Computed values

Task: estimate the DFT-r2SCAN result for Ba₂BN₂F in #62.
Answer: electron effective mass along the b axis 0.56 m_0, electron effective mass along c 1.2 m_0 and electron m* (∥ a) 1.4 m_0

Q: What does r2SCAN+U give for La₂MnO₆ in #15?
A: The electron effective mass along the b axis is 5.6 m_0, the electron effective mass me* at 4° from c is 9.2 m_0 and the electron effective mass at 4° from the normal to the bc plane is 31 m_0.